4H-silicon carbide, Sc<sub>Si</sub>–Sc<sub>Si</sub> pair, on the quasi-cubic site of Si and the quasi-cubic site of Si, net spin 0 μB at charge 0 and 1 μB at charge -1, in a metastable form at charge -1 by HSE06 (remark: the spin is unsure; may be a broken-symmetry spin state; such barriers missed their lab check, and real ones can be far lower) => Marcus capture barrier (hole capture at charge -1) 0.01 eV
aluminum nitride, v<sub>Al</sub>–Sc<sub>Al</sub> pair, net spin 2 μB at charge -1 and 1 μB at charge -2 by DD-r²SCAN (remark: such barriers missed their lab check, and real ones can be far lower) => Marcus capture barrier (electron capture at charge -1) 2.43 eV, Marcus capture barrier (hole capture at charge -2) 1.35 eV
beta-gallium oxide [C2/m, no. 12], Pb<sub>Ga</sub>, on the Ga site with 6 O neighbours at a mean 2.00 Å, net spin 0 μB at charge +1 and 1 μB at charge 0 by DD-r²SCAN (remark: one charge is never the lowest (negative U); the host also self-traps holes; from an extrapolated curve; such barriers missed their lab check, and real ones can be far lower) => Marcus capture barrier (hole capture at charge 0) 1.54 eV
alpha-Al2O3 [R-3c], Ge on Al's site, net spin 0 μB at charge -1 and 1 μB at charge -2 by HSE06 (remark: one charge is never the lowest (negative U); from an extrapolated curve; such barriers missed their lab check, and real ones can be far lower) => Marcus capture barrier (electron capture at charge -1) 0.30 eV
monoclinic hafnium oxide, Fe<sub>i</sub>, net spin 3 μB at charge +1 and 2 μB at charge 0 by r2SCAN (remark: the carrier changes its orbital on the way; one vibration describes it poorly; the host also self-traps holes; such barriers missed their lab check, and real ones can be far lower) => Marcus capture barrier (hole capture at charge 0) 1.84 eV
silicon, O<sub>i</sub>–Au<sub>Si</sub> pair, net spin 0 μB at charge +1 and 1 μB at charge 0 by HSE06 (remark: such barriers missed their lab check, and real ones can be far lower) => Marcus capture barrier (electron capture at charge +1) 1.42 eV, classical capture barrier from the configuration-coordinate curves (hole capture at charge 0) 0.11 eV, Marcus capture barrier (hole capture at charge 0) 0.08 eV